Computed values

- NbN (Fm-3m), tensile axis [111], superimposed isotropic tension held at 2 GPa, remaining stresses relaxed, with the hydrostatically expanded crystal as the stress and strain reference: DFT (r2SCAN) (remark: in r2SCAN the structure is unstable, or nearly so, even before it's strained) enthalpy per atom at 60% tensile strain relative to zero strain 2102.4 meV per atom
- InAs (F-43m), pulled along [111] under a steady isostatic pressure of 8 GPa, otherwise free to deform, stress and strain zeroed after pressurization: DFT (r2SCAN) enthalpy per atom at 15% tensile strain relative to zero strain 183.0 meV per atom, enthalpy per atom at 17.5% tensile strain relative to zero strain 243.9 meV per atom, enthalpy per atom at 20% tensile strain relative to zero strain 309.6 meV per atom, enthalpy per atom at 22.5% tensile strain relative to zero strain 377.7 meV per atom, enthalpy per atom at 25% tensile strain relative to zero strain 445.9 meV per atom, enthalpy per atom at 27.5% tensile strain relative to zero strain 512.6 meV per atom
- BAs (F-43m), tensile axis [100], superimposed isotropic tension held at 2 GPa, remaining stresses relaxed, with the hydrostatically expanded crystal as the stress and strain reference: DFT (r2SCAN) enthalpy per atom at 15% tensile strain relative to zero strain 232.8 meV per atom, enthalpy per atom at 17.5% tensile strain relative to zero strain 310.6 meV per atom, enthalpy per atom at 20% tensile strain relative to zero strain 396.8 meV per atom, enthalpy per atom at 22.5% tensile strain relative to zero strain 490.3 meV per atom, enthalpy per atom at 25% tensile strain relative to zero strain 589.3 meV per atom, enthalpy per atom at 27.5% tensile strain relative to zero strain 692.2 meV per atom
- GaSb (F-43m), pulled along [111] under a steady isostatic pressure of 8 GPa, otherwise free to deform, stress and strain zeroed after pressurization: DFT (r2SCAN) enthalpy per atom at 1% tensile strain relative to zero strain 1.0 meV per atom, enthalpy per atom at 2.5% tensile strain relative to zero strain 6.2 meV per atom, enthalpy per atom at 5% tensile strain relative to zero strain 24.7 meV per atom, enthalpy per atom at 7.5% tensile strain relative to zero strain 54.6 meV per atom, enthalpy per atom at 10% tensile strain relative to zero strain 95.1 meV per atom, enthalpy per atom at 12.5% tensile strain relative to zero strain 144.6 meV per atom